Simulation summary

Crystal, Symmetry, Method, Average volume per atom [Å3/atom]
hexagonal Ga1 La1 Ni4, "P6̄m2, No. 187", DFT (PBE), 15.3